First-principles data

- PtPdNi₂Si₂ (P4mm, #99): DFT-LDA atomic volume 12 Å³ per atom
- Ga₃AlP₂NAs (Pm, #6): rMS-RPBEl atomic volume 19 Å³ per atom
- TaWNi₁₂Ga₂ (I4/mmm, #139): r2SCAN meta-GGA atomic volume 11 Å³ per atom
- ordered ZnGe₀.₅Si₀.₅As₂ (P1, #1): r2SCAN meta-GGA atomic volume 22 Å³ per atom
- Y₂RuFe₃ (P6₃/mmc, #194): PET-OMat-S (machine-learned potential) atomic volume 16 Å³ per atom
- ordered BaSi₀.₂₅Ge₁.₇₅ (R3, #146): HSE06 hybrid DFT atomic volume 27 Å³ per atom
- Co₈CN₃ (C2/m, #12): GGA-PBEsol atomic volume 9 Å³ per atom
- CaZrP₂ (R3m, #160): PET-OMAD-S (machine-learned potential) atomic volume 21 Å³ per atom